First-principles data

Formula & Case & Theory & Remark & Result \\
\hline
melt-quenched amorphous InGaZnO4 (quench rate 3 K/ps) & Zn atom (bonded to 3 O; to 4 O without the defect; 2.18 Å from the defect) at an O vacancy (charge 0; the missing O was bonded to 1 In, 1 Ga and 2 Zn; nearest metals In at 1.5 Å, Ga at 1.8 Å, Zn at 2.2 Å, Zn at 2.7 Å and Ga at 3.5 Å) & r2SCAN & such values missed their lab check; a learned potential made the glass; includes a lasting rearrangement of the glass & ⁶⁷Zn quadrupolar coupling constant C_Q -35.1 MHz; electric field gradient asymmetry parameter 0.88 \\
α-cristobalite SiO2(101) with 4.9 Si-H per nm² & etch step (*O)3SiH + HF(g) + HF(g) → (*O)3SiF + HF(g) + H2(g) (HF replacing H, with a second HF as the proton's relay), 1.63 nm² cell & r2SCAN+rVV10 & - & Si-F distance at the transition state (a bond that the reaction forms) 1.86 Å; F-H distance at the transition state (a bond that the reaction forms) 1.13 Å; H-H distance at the transition state (a bond that the reaction forms) 0.95 Å; F-H distance at the transition state (a bond that the reaction breaks, shorter of two) 1.16 Å; F-H distance at the transition state (a bond that the reaction breaks, longer of two) 1.21 Å; scissile Si–H bond length in the transition structure 1.65 Å \\